MS1 gives lithium aluminium oxide (I-42d, No. 122) (I-4 order) (remark: doubtful: it includes the strain energy of another functional's geometry) a total-energy difference E − E(ordered I-42d) of 0.001 meV atom⁻¹.

HSE06 hybrid DFT gives MgSe<sub>2</sub>Zn (Pmn2<sub>1</sub>, No. 31) a total-energy difference E − E(ordered I-42d) of -0.122 meV atom⁻¹.

OFR2 gives silver aluminum ditelluride (Cm, No. 8) (remark: doubtful: it includes the strain energy of another functional's geometry) a total-energy difference E − E(ordered I-42d) of 115.8 meV atom⁻¹.

bond-order (force field) predicts that CdTe<sub>2</sub>Zn (Pmm2, No. 25) has a total-energy difference E − E(ordered I-42d) of 3.268 meV atom⁻¹.

HSEsol predicts that Mg<sub>2</sub>STe (Cm, No. 8) (remark: doubtful: it includes the strain energy of another functional's geometry) has a total-energy difference E − E(ordered I-42d) of 41.48 meV atom⁻¹.